Computed values

Q: What does transition-state theory on rev-vdW-DF2//r2SCAN+rVV10 give for the reaction C4H11O3Si* + H* → C4H10 + H2O3Si* at a full inhibitor layer of butyltrihydroxysilane (bound by Si(nBu)(OH)3 + OH* → SiC4H11O3* + H2O; 4.2 per nm²) on amorphous HfO2 with 6.7 OH per nm² (1.19 nm² cell) (remark: r2SCAN+rVV10 missed its lab check on layers' densities and losses; a higher saddle may lie on the way; one patch of a glass that a learned potential made; other bonds change too; the loss may only thin the layer; with estimated vibrations)?
A: The base-10 logarithm of the per-site net rate in s⁻¹ at 150 °C, assuming no competing reactions is -18.0, the base-10 logarithm of the per-site net rate in s⁻¹ at 250 °C, assuming no competing reactions is -12.0, the base-10 logarithm of the per-site net rate in s⁻¹ at 350 °C, assuming no competing reactions is -8.0 and the base-10 logarithm of the per-site net rate in s⁻¹ at 450 °C, assuming no competing reactions is -5.0.

Task: estimate the transition-state theory on HSE06-D3(BJ)//r2SCAN+rVV10 result for bis(ethylcyclopentadienyl)ruthenium adsorbed on a full inhibitor layer of (dimethylamino)trimethylsilane (bound by SiMe3(NMe2) → SiC3H9* + C2H6N*; 0.7 per nm²) on dried a-SiO₂ substrate with strained Si exposed at the surface and free OH at 1.4 groups/nm² (lateral cell area: 1.45 nm²) (remark: not checked against measurements; one patch of a glass that a learned potential made; the slab has a lower form; with estimated vibrations).
Answer: Arrhenius activation energy for molecular desorption (250 °C) 1.05 eV, log10 k_des (k_des in s⁻¹) for desorption of the intact molecule at 150 °C 5.7, log10 k_des (k_des in s⁻¹) for desorption of the intact molecule at 250 °C 8.1 and log10 k_des (k_des in s⁻¹) for desorption of the intact molecule at 350 °C 9.7

Task: estimate the rev-vdW-DF2//r2SCAN+rVV10 result for the reaction O-H* + Ru(PhEt)(Et-chd) → O-Ru(Et-chd)(PhEt·H)* (Ru(PhEt)(Et-chd) = (1-ethyl-1,4-cyclohexadiene)(ethylbenzene)ruthenium) on TiN(111) capped by 1 ML O in the next-layer N positions, with one in three O bearing H (lateral cell area: 0.93 nm²) (remark: r2SCAN+rVV10 missed its lab check on barriers; a higher saddle may lie on the way; a structure isn't fully relaxed; crowded by its periodic images).
Answer: Ea from the adsorbed state 1.47 eV and transition-state energy relative to the separated reactants 0.25 eV

Task: estimate the rev-vdW-DF2//r2SCAN+rVV10 result for the reaction Ru(EtCp)(dmpd) → C14H19Ru* + H* (by C-H scission; Ru(EtCp)(dmpd) = (2,4-dimethylpentadienyl)(ethylcyclopentadienyl)ruthenium) at a full inhibitor layer of ethanol (bound by EtOH → C2H5O* + ½ H2; 5.7 per nm²), less one molecule per cell, on bare Ru(0001) (1.57 nm² cell) (remark: not checked against measurements; the inhibitors move aside, over an unknown barrier).
Answer: transition-state energy relative to the separated reactants 1.05 eV, Ea from the adsorbed state 1.58 eV, transition-state destabilization by the inhibitor (positive if raised), inhibited minus uninhibited surface at their respective best sites 2.22 eV and energy of the adsorbed products relative to the separated reactants 0.16 eV

Task: estimate the transition-state theory on rev-vdW-DF2//r2SCAN+rVV10 result for the reaction HfCl4 → HfCl3* + Cl* at a full inhibitor layer of acetone (bound by acetone → C3H5O* + ½ H2; 4.7 per nm²) on clean (110) facet of W (10 Pa gas pressure, 1.48 nm² cell) (remark: not checked against measurements; from a constrained structure, not a true saddle; the top may be a constrained point on the way into the layer; with estimated vibrations).
Answer: log k (base 10, k in s⁻¹) for the surface reaction from the adsorbed state at 250 °C 8.4